We ran DFT-HSE06 on the Sc4CSn2(001) surface in I4/mmm (thickness t = 7.4 Å) and found that its E_vac − E_VBM is 3.89 eV.
We ran DFT-r2SCAN on the Hg_Al defect (13-fold site) in Al16Ir7Ti6 in Fm-3m (1 out of 16) and found that its ΔE_sub is 2.44 eV.
We ran DFT-HSE06 on CrGa2AlO6 in R3 and found that its theoretical widest DOS gap near the Fermi level E_F is 4.924 eV, its theoretical energy separation between the highest filled and lowest empty states is 4.924 eV and its maximum site-projected spin moment is 2.603 Bohr magnetons.
We ran DD-RSH-CAM on the Mn_I[0] defect in Mn2GeI6 in P-31m (periodic cell with 27 atoms) (remark: not the ground state; doubtful: the step to a band edge, which was taken from another method's bands, may not hold here) and found that its theoretical widest DOS gap near the Fermi level E_F is 2.084 eV and its theoretical energy separation between the highest filled and lowest empty states is 2.084 eV.
We ran DFT-PBEsol on the ScSeS(100) surface in P-1 (thickness t = 14.9 Å) and found that its electron affinity (EA) is 4.14 eV.
When the Bi_Ge defect (site 1 of 2) in germanium-III (1 out of 48) is calculated with DFT-HSE06, the theoretical widest DOS gap near the Fermi level E_F is 0.777 eV and the theoretical energy separation between the highest filled and lowest empty states is 0.000 eV.
When the ordered Hf0.5Zr2.5In2(110) surface in P4/mmm (thickness t = 6.6 Å) is calculated with HISS, the D(E) averaged from about 0.2 eV below to about 0.2 eV above E_F is 0.839 states/eV per atom.
When the Cu_Mg defect in In2MgGeN4 in I-42m (1 out of 5) is calculated with DFT-PBEsol, the theoretical widest DOS gap near the Fermi level E_F is 0.355 eV and the theoretical energy separation between the highest filled and lowest empty states is 0.355 eV.
When Nb9AlB17 in Cm (middle pair) is calculated with DFT-HSE06 (remark: doubtful: it includes the strain energy of another functional's geometry), the pair binding energy (negative = bound) is -0.463 eV.
We ran DFT-PBEsol on a thin (110)-oriented layer of PdPt3Hf2 (around 7 angstroms thick, outermost palladium swapped out for nickel) and found that its work function Φ is 4.56 eV.
We ran r²SCAN+SOC on the IrMoZrHf(110) surface in F-43m (thickness t = 6.9 Å) and found that its D(E) averaged from about 0.2 eV below to about 0.2 eV above E_F is 1.099 states/eV per atom.
When the V_Ga[0] defect in digallium pentatelluride (Ga2Te5) in C2/m (supercell of 35 atoms, under tellurium-rich conditions) is calculated with r²SCAN+D3(BJ), the E_form is 1.54 eV.
We ran DFT-r2SCAN on the V_In[0] defect in SnIn3 in Pm-3m (periodic cell with 32 atoms) (remark: doubtful) and found that its D(E) averaged from about 0.4 eV below to about 0.4 eV above E_F is 0.510 states/eV per atom.
When the (010) surface of WIrO4 in Cmmm (6.7 Å film) is calculated with DFT (LDA), the surface energy γ is 1.61 J m⁻².
When OsK2O2Cl4 in I4/mmm is calculated with DFT-HSE06 (remark: doubtful: the cells may differ in a second way, such as a distortion that only some of them made, so their differences needn't come from the stated change), the theoretical electronic band gap is 3.46 eV.
When the (010) surface of Mn2TiS4 in Cm (6.4 Å film) is calculated with DFT-HSE06 (remark: doubtful), the E_vac − E_VBM is 5.36 eV.
When the Bi_Te defect in HgCd2Se2Te in Imm2 (1 out of 5) is calculated with DFT-r2SCAN, the lattice parameter along the a axis is 4.481 Å, the lattice constant b is 4.369 Å, the cell parameter along the c axis is 19.10 Å, the doped-site bond distance d_avg, averaged over the 4 nearest neighbours is 2.826 Å and the relative change in mean atomic volume is 0.356 %.
When PdNi2Co2Si10 in Imm2 is calculated with DFT-r2SCAN, the V/N is 13.2 Å³/atom.
When OsFeSrO6 in P312 is calculated with HSEsol (remark: doubtful), the maximum site-projected spin moment is 2.372 Bohr magnetons.
When Mo13Nb3 in Pm-3m is calculated with DFT-PBEsol, the shear modulus (VRH average) is 123.5 GPa, the modulus of elasticity (Hill average) is 320.3 GPa, the C11 is 485.3 GPa, the C12 is 151.5 GPa, the C44 is 100.8 GPa and the polycrystalline Poisson's ratio ν (Hill average) is 0.297.
We ran r²SCAN+rVV10 on a two-dimensional structure of manganese disulphide (MnS2) in P-3m1 (3L) and found that its E_vac − E_VBM is 6.02 eV.
We ran HSE12 on a sheet of TiPtSe4 in C2/m (3 layers) and found that its theoretical minimum direct band gap is 1.599 eV.
We ran DFT-r2SCAN on Cd substituting for Sn in Ta3Sn in Pm-3n (12.5% Cd) and found that its lattice parameter along the a axis is 5.292 Å, its doped-site bond distance d_avg, averaged over the 12 nearest neighbours is 2.971 Å and its relative change in mean atomic volume is -0.163 %.
When the V_Te[0] defect (site 1 of 3) in a sheet of ordered MoSe0.5Te1.5 (pure-element reservoirs, 36-atom supercell) is calculated with PET-OMAD-S (machine-learned potential), the E_form is 2.21 eV.